Computed values

A neutral Sn-on-Cd antisite in CdSn3O4 (space group P21/m) (32-atom cell, from the pure elements) was studied in r2SCAN+rVV10, where its formation enthalpy equals -1.34 eV.
A neutral U interstitial in UAl3 (space group Pm-3m) (32-atom cell, U-rich) was studied in DFT-r2SCAN (remark: doubtful: it includes the strain energy of another functional's geometry), where its formation enthalpy equals 1.48 eV.
A neutral C vacancy (next to 6 Ti) in HfTi2C2N (space group P3m1) (54-atom cell, from the pure elements) was studied in DFT-PBEsol, where its formation enthalpy equals 0.94 eV.
Neutral germanium on the titanium site (GeTi) (14-fold site) in orthorhombic Ti<sub>5</sub>GeSi<sub>2</sub> (space group Fmmm) (32-site supercell, all Δμ = 0 relative to the elemental phases) was studied in PET-OMat-S (machine-learned potential), where its formation enthalpy equals 1.77 eV.
A neutral aluminum vacancy defect (VAl) in hexagonal ordered Sc<sub>1.5</sub>Al<sub>0.5</sub>N (space group P6<sub>3</sub>/mmc) (48-site supercell, all Δμ = 0 relative to the elemental phases) was studied in DFT-PBEsol, where its formation enthalpy equals 2.12 eV.
A neutral native indium interstitial (In<sub>i</sub>) in tetragonal InLa<sub>5</sub>Te<sub>4</sub> (space group I4/m) (30-site supercell, all Δμ = 0 relative to the elemental phases) was studied in DFT-r2SCAN, where its formation enthalpy equals 2.62 eV.
A neutral tantalum vacancy defect (VTa) (next to 12 Co, 2 Nb and 2 Ta) in orthorhombic Co<sub>8</sub>NbTa<sub>2</sub>Ti (space group Pmm2) (24-site supercell, all Δμ = 0 relative to the elemental phases) was studied in DFT-r2SCAN, where its formation enthalpy equals 2.46 eV.
Neutral hydrogen at an interstitial site (H<sub>i</sub>) in rhombohedral ordered AlAs<sub>0.5</sub>Sb<sub>0.5</sub> (space group R-3m) (28-site supercell, all Δμ = 0 relative to the elemental phases) was studied in DFT-HSE06 (remark: doubtful: it includes the strain energy of another functional's geometry), where its formation enthalpy equals 0.86 eV.
Neutral carbon at an interstitial site (C<sub>i</sub>) in tetragonal SnCu<sub>3</sub> (space group I4/mmm) (32-atom cell, Sn-rich growth conditions) was studied in PET-OMat-S (machine-learned potential), where its formation enthalpy equals 2.77 eV.
Within MS1, a neutral tantalum vacancy defect (VTa) (next to 8 Ta) in tetragonal WTa<sub>3</sub> (space group P4/mmm) (32-atom cell, W-rich growth conditions) (remark: doubtful: it includes the strain energy of another functional's geometry) is found to have a formation enthalpy of 3.00 eV.
A neutral calcium vacancy defect (VCa) (14-fold site) in triclinic Ga<sub>3</sub>Ni<sub>2</sub>Ca<sub>3</sub> (space group P-1) (32-site supercell, all Δμ = 0 relative to the elemental phases) was studied in PET-OMat-S (machine-learned potential), where its formation enthalpy equals 2.13 eV.
Within vdW-DF2, a neutral native indium interstitial (In<sub>i</sub>) in rhombohedral Ga<sub>2</sub>In<sub>2</sub>PSb<sub>3</sub> (space group R-3m) (32-site supercell, all Δμ = 0 relative to the elemental phases) (remark: doubtful: it includes the strain energy of another functional's geometry) is found to have a formation enthalpy of 2.76 eV.
Neutral silver on the chlorine site (AgCl) (site 2 of 2) in rhombohedral SnPbAg<sub>2</sub>Cl<sub>6</sub> (space group R3) (30-site supercell, all Δμ = 0 relative to the elemental phases) was studied in r2SCAN+rVV10, where its formation enthalpy equals 3.34 eV.
Neutral Ru on the Pt site in orthorhombic Ru2CoPtAl4 (space group Cmmm) (32-atom host supercell, chemical potentials taken from the elemental phases) was studied in DFT-PBEsol, where its formation enthalpy equals 0.98 eV.
Within r2SCAN+rVV10, a neutral oxygen vacancy defect (VO) (3-fold site) in tetragonal Nb<sub>2</sub>Ta<sub>2</sub>SrO<sub>6</sub> (space group P4/mmm) (33-site supercell, all Δμ = 0 relative to the elemental phases) is found to have a formation enthalpy of 6.57 eV.
Within DFT-r2SCAN, neutral fluorine at an interstitial site (F<sub>i</sub>) in orthorhombic scandium(III) telluride (space group Immm) (45-atom cell, Te-rich growth conditions) (remark: doubtful) is found to have a formation enthalpy of -2.79 eV.
Neutral cadmium on the arsenic site (CdAs) in monoclinic Sn<sub>2</sub>Cd<sub>2</sub>AsSb<sub>3</sub> (space group C2) (32-site supercell, all Δμ = 0 relative to the elemental phases) was studied in SG4 (remark: doubtful: it includes the strain energy of another functional's geometry), where its formation enthalpy equals 1.11 eV.
Within r2SCAN+SOC, neutral titanium on the molybdenum site (TiMo) in trigonal Al<sub>2</sub>MoTi<sub>3</sub> (space group P-3m1) (54-site supercell, all Δμ = 0 relative to the elemental phases) is found to have a formation enthalpy of 0.89 eV.
A neutral native tellurium interstitial (Te<sub>i</sub>) in monoclinic Zn<sub>7</sub>MgSeTe<sub>7</sub> (space group Cm) (32-site supercell, all Δμ = 0 relative to the elemental phases) was studied in DFT-r2SCAN, where its formation enthalpy equals 2.72 eV.
A neutral arsenic vacancy defect (VAs) (site 2 of 4) in tetragonal Al<sub>6</sub>GaAs<sub>7</sub> (space group I-4m2) (28-site supercell, all Δμ = 0 relative to the elemental phases) was studied in DFT-PBEsol, where its formation enthalpy equals 3.58 eV.
A neutral germanium vacancy defect (VGe) (site 5 of 6) in orthorhombic Ge<sub>5</sub>Si<sub>2</sub> (space group Imm2) (28-atom cell, Ge-rich growth conditions) was studied in DFT-r2SCAN (remark: doubtful), where its formation enthalpy equals 2.97 eV.
Within DFT-PBEsol, a neutral tin vacancy defect (VSn) in hexagonal SnFe<sub>3</sub>Ta<sub>2</sub> (space group P6<sub>3</sub>/mmc) (36-site supercell, all Δμ = 0 relative to the elemental phases) is found to have a formation enthalpy of 2.27 eV.
Within DFT-HSE06, a neutral zinc vacancy defect (VZn) (4-fold site) in tetragonal GaZn<sub>3</sub>Sr (space group I4mm) (25-site supercell, all Δμ = 0 relative to the elemental phases) (remark: doubtful: it includes the strain energy of another functional's geometry) is found to have a formation enthalpy of 0.83 eV.
Within DFT-HSE06, neutral gallium on the palladium site (GaPd) in tetragonal Ga<sub>6</sub>PdBa (space group P4/mmm) (32-site supercell, all Δμ = 0 relative to the elemental phases) (remark: doubtful: it includes the strain energy of another functional's geometry) is found to have a formation enthalpy of 1.50 eV.
Within PET-MAD-S 1.6 (machine-learned potential), neutral boron at an interstitial site (B<sub>i</sub>) in rhombohedral Ga<sub>3</sub>Pd<sub>4</sub>Ge (space group R3) (32-site supercell, all Δμ = 0 relative to the elemental phases) is found to have a formation enthalpy of 2.40 eV.
Neutral oxygen at an interstitial site (O<sub>i</sub>) in trigonal Al<sub>6</sub>InScN<sub>8</sub> (space group P3m1) (48-site supercell, all Δμ = 0 relative to the elemental phases) was studied in DFT (LDA) (remark: doubtful: it includes the strain energy of another functional's geometry), where its formation enthalpy equals -0.47 eV.
Within DFT-r2SCAN, neutral aluminum on the indium site (AlIn) in tetragonal AlInBeSe<sub>4</sub> (space group I-4) (56-site supercell, all Δμ = 0 relative to the elemental phases) is found to have a formation enthalpy of -0.71 eV.
Neutral boron at an interstitial site (B<sub>i</sub>) in tetragonal CoRhZr<sub>4</sub> (space group I422) (24-site supercell, all Δμ = 0 relative to the elemental phases) was studied in DFT-r2SCAN, where its formation enthalpy equals -0.22 eV.
Neutral vanadium on the titanium site in tetragonal Pd<sub>9</sub>VTi<sub>2</sub> (space group P4/mmm) (48-site supercell, all Δμ = 0 relative to the elemental phases) was studied in DFT-PBEsol, where its formation enthalpy equals 1.73 eV.
Within DFT-r2SCAN, a neutral Al-on-Ga antisite in Fe2GaAl (space group Fm-3m) (32-atom cell, from the pure elements) (remark: doubtful) is found to have a formation enthalpy of -0.80 eV.
Within DFT (LDA), a neutral niobium vacancy defect (VNb) (site 2 of 2) in trigonal WNb<sub>2</sub>Se<sub>2</sub>Te<sub>4</sub> (space group P3m1) (36-site supercell, all Δμ = 0 relative to the elemental phases) (remark: doubtful: it includes the strain energy of another functional's geometry) is found to have a formation enthalpy of 2.61 eV.
A neutral oxygen vacancy defect (VO) (next to 1 Al, 2 Ga and 1 Mg) in orthorhombic Al<sub>2</sub>Ga<sub>2</sub>ZnMgO<sub>8</sub> (space group Imm2) (28-site supercell, all Δμ = 0 relative to the elemental phases) was studied in DFT-r2SCAN, where its formation enthalpy equals 6.18 eV.